formula & symmetry & system & functional & quadrupole coupling eQVzz/h of ²⁷Al [MHz] & net spin on the atom (in its Voronoi cell) [electrons] \\
\hline
alpha-Al2O3 & R-3c & Si on Al's site next to a vacancy of Al, charge 0, spin 1, about C1 symmetry, nucleus: Al with 6 O at 1.82 to 2.00 Å, 1.94 Å from the atom with the most spin & r2SCAN on HSE06 geometries & 3.29 & -0.006 \\
wurtzite AlN & P63mc & Ge_N defect, charge 0, spin 1/2, about C1 symmetry, nucleus: Al with 3 N at 1.85 to 1.88 Å and 1 Ge at 2.28 Å, 2.28 Å from the atom with the most spin & DD-PBE0 on HSE06 geometries & 7.22 & 0.123 \\